First-principles data

Q: What does r2SCAN meta-GGA give for F$_\text{i}$ migration in tetragonal niobium trialuminide (space group I4/mmm) (remark: not checked against measurements; a lower path may have been missed; the barrier differs much at the rougher settings that chose the path)?
A: The diffusion barrier in the (001) plane without zero-point correction is 0.43 eV and the (001) in-plane migration barrier with zero-point correction is 0.41 eV.

Q: What does PBEsol on rescaled r2SCAN geometries give for C migration by the interstitial mechanism in Ti (space group P63/mmc) (remark: the same calculation in r2SCAN missed its lab check on diffusivities)?
A: The diffusion barrier in the (001) plane without zero-point correction is 1.74 eV and the diffusion barrier in the (001) plane with r2SCAN zero-point correction is 1.70 eV.